Formula & Space group & System & Theory & Result & experiment \\
\hline
Ti2Mo2GeSi & P4mm & on the lattice of Ti2V2GeSi & r2SCAN & mean distance to the nearest neighbour 2.519 Å; mean distance from the Mo site to its 8 nearest neighbours 2.578 Å & - \\
cubic GaN & - & - & r2SCAN & lattice constant a 4.506 Å; density 6.078 g/cm³; mean distance to the nearest neighbour 1.951 Å; shortest distance from Ga to its first shell of neighbours 1.951 Å; longest distance from Ga to its first shell of neighbours 1.951 Å & a = 4.5 Å (cubic), density 6.095 g/cm³ (zincblende) \\